[PW91] double perovskite ScBa2TaO6 (Fm-3m), ordered P4/mmm structure with 100% unlike-atom pairs: total energy with respect to the Pmm2-ordered phase = -57.41 meV/atom